Simulation summary

europium cobalt germanide (EuCo$_2$Ge$_2$) in #139 by r2SCAN → density 8.37 g/cm³, energy above competing phases -32 meV/atom, cohesive energy 4.31 eV/atom, states at Fermi level 0.62 per eV per atom
α-manganese monotelluride in #194 by r2SCAN+rVV10 → largest atomic moment 4.35 μB, magnetisation 0.00 T, lead of parallel spins over the best other order -163.3 meV per magnetic atom; vs experiment: ordered moment 5 μB (NiAs type, for Mn)
potassium copper fluoride (KCu$_2$F$_5$) in #65 by r2SCAN → largest atomic moment 0.72 μB, magnetisation 0.00 T, lead of parallel spins over the best other order -82 meV per magnetic atom
sodium lithium mercury sulfide (NaLiHgS$_2$) in #156 by a fit to the RPA's screening (on r2SCAN's bands) → inverse range of the screening 1.19 Å⁻¹
caesium hexachlorotantalate (CsTaCl$_6$) in #216 by r2SCAN+rVV10 → volume 32.4 Å³/atom
Tl2HgSnSe4 in I-42m, temperature: 300, carriers: holes, doping: 19 by r2SCAN → electronic permittivity, as AMSET was given it 9.3
Th$_2$O$_2$NH in #115 by r2SCAN → volume 14.7 Å³/atom
VPoCl6 in P-31m by r2SCAN with spin-orbit coupling, self-consistent → self-consistent anisotropy constant K in r2SCAN -1.27 MJ/m³, self-consistent anisotropy energy per magnetic atom in r2SCAN -1.908 meV
nickel iron telluride (NiFeTe$_2$) in #164 by r2SCAN → largest atomic moment 3.09 μB, magnetisation 0.30 T, size of the spin polarisation at Fermi level 23 %, lead of parallel spins over the best other order 11 meV per magnetic atom
lanthanum copper ruthenium oxide (La$_2$CuRuO$_6$) in #2 by r2SCAN → volume 12.5 Å³/atom
NbK$_2$O$_3$F in #107 by HSE06 → calculated least direct gap 3.99 eV
NaRb$_2$AsF$_6$ in #225 by HSE06 → calculated least direct gap 6.03 eV, density 3.84 g/cm³, energy above competing phases 54 meV/atom
actinium cobalt manganese oxide (Ac$_2$CoMnO$_6$) in #12 by PBE+U → calculated least direct gap 1.44 eV
ordered Mg$_{0.75}$Zn$_{0.25}$S in #186 by r2SCANh → energy of formation -1.51 eV/atom
Ni3RhO6 in R3 by r2SCAN → net moment 0.30 μB/atom
Ta5Si2B in Ima2 by PBE → net moment 0.00 μB/atom